Task: estimate the r2SCAN+rVV10 result for platinum(VI) fluoride in Pnma.
Answer: mean Bader effective charge QB of Pt 2.52 e and mean Bader effective charge QB of F -0.42 e

Task: estimate the r2SCAN result for Ba8Mn3N8 in C2/m.
Answer: mean Bader effective charge QB of Ba 1.31 e, mean Bader effective charge QB of Mn 0.70 e and mean Bader effective charge QB of N -1.57 e

Q: What does r2SCAN give for ordered NaSe0.5S1.5 in P2_1/c?
A: The mean Bader effective charge QB of Na is 0.86 e, the mean Bader effective charge QB of Se is 0.61 e and the mean Bader effective charge QB of S is -0.78 e.

Q: What does r2SCAN give for K2IrOs3O12 in C2?
A: The mean Bader effective charge QB of K is 0.92 e, the mean Bader effective charge QB of Ir is 1.99 e, the mean Bader effective charge QB of Os is 2.60 e and the mean Bader effective charge QB of O is -0.97 e.

Task: estimate the r2SCAN+U result for PbFe3(P2O7)2 in P2_1/c.
Answer: mean Bader effective charge QB of Pb 1.58 e, mean Bader effective charge QB of Fe 1.55 e, mean Bader effective charge QB of P 3.87 e and mean Bader effective charge QB of O -1.55 e

Q: What does r2SCAN give for Cs2LiTlF6 in Fm-3m?
A: The mean Bader effective charge QB of Cs is 0.92 e, the mean Bader effective charge QB of Li is 0.94 e, the mean Bader effective charge QB of Tl is 1.88 e and the mean Bader effective charge QB of F is -0.78 e.

Task: estimate the r2SCAN result for Sr9Sn3N2 in P-3m1.
Answer: mean Bader effective charge QB of Sr 1.27 e, mean Bader effective charge QB of Sn -2.35 e and mean Bader effective charge QB of N -2.00 e

Task: estimate the r2SCAN result for ScPd7Ge2 in I4/mmm.
Answer: mean Bader effective charge QB of Sc 1.68 e, mean Bader effective charge QB of Pd -0.38 e and mean Bader effective charge QB of Ge 0.50 e